Crystal; System; Functional; Remark; Quadrupole coupling C_Q of ¹⁷O [MHz]
amorphous InGaZnO₄ quenched at 3 K/ps; O atom (bonded to 2 In, 1 Ga and 1 Zn at 1.88 to 2.26 Å), non-defective cell, melt-quench realization 7; LAK on r2SCAN geometries; "such values missed their lab check; a learned potential made the glass"; -2.33